r2SCAN gives CuMgMo2N3 [P1] an average volume per atom of 10.3 Å3/atom.